Calculated properties

3C-SiC (F-43m), B on Si's site next to B on Si's site, 3C polytype, charge 0, Cs symmetry, atom: the defect's B with the shorter distance to its nearest C, with 4 C as neighbours by DFT (r2SCAN) => single-atom spring constant k_max along the stiffest direction with all other atoms clamped 24.5 eV/Å², middle eigenvalue of the on-site force-constant matrix with all other atoms held fixed 17.9 eV/Å², self-force constant along the softest principal axis with the rest of the lattice frozen 8.03 eV/Å²